Calculated properties

Crystal  System  Theory  Remark  (+1/0) charge transition level above the a-Si3N4 VBM [eV]
interstitial B near the interface of SiO2 on Si3N4  1.1 Å into the amorphous Si3N4 from interface 2, bonded to 1 N + 2 O at charge +3, bonded to 1 N + 1 O + 1 Si at charge -1  HISS  one site in one model; a metastable level in HSE06; includes a wider rearrangement of the stack; the same calculation in HSE06 missed its lab check  3.36